First-principles data

| compound | case | theory | remark | result |
|---|---|---|---|---|
| antipolar Pbca-Hf$_{0.5}$Zr$_{0.5}$O$_{2}$ with 12.5% of the host cations replaced by boron and 3.12% of the oxygen sites left vacant to compensate | stress-free, Hf$_{14}$Zr$_{14}$B$_{4}$O$_{62}$ SQS supercell, one configuration | r2SCAN+rVV10 | - | mean Bader charge of B 2.42 e; mean Bader charge of Hf 2.73 e; mean Bader charge of Zr 2.69 e; mean Bader charge of O -1.38 e |
| Hf$_{0.5}$Zr$_{0.5}$O$_{2}$ (polar orthorhombic Pca2₁) doped with B on 6.25% of the cation sublattice and charge-balanced by vacancies on 1.56% of O sites | stress-free, Hf$_{15}$Zr$_{15}$B$_{2}$O$_{63}$ SQS supercell, one configuration | r2SCAN+rVV10 | - | mean Bader charge of B 2.42 e; mean Bader charge of Hf 2.73 e; mean Bader charge of Zr 2.68 e; mean Bader charge of O -1.37 e |
| polar orthorhombic (Pca21) ZrO2 with B on 6.25% of the cation sites and compensating vacancies on 1.56% of the O sites | stress-free, one quasi-random Zr30B2O63 cell | r2SCAN+rVV10 | - | mean Bader charge of B 2.42 e; mean Bader charge of Zr 2.69 e; mean Bader charge of O -1.36 e |
| amorphous phase of TiB$_{2}$ | nspin = 1 | DFT (r2SCAN) | a learned potential made the glass | mean Bader charge of B -0.72 e; mean Bader charge of Ti 1.43 e |
| amorphous Ti38B25N37 | without spin | DFT (r2SCAN) | a learned potential made the glass | mean Bader charge of B 0.27 e; mean Bader charge of N -1.88 e; mean Bader charge of Ti 1.70 e |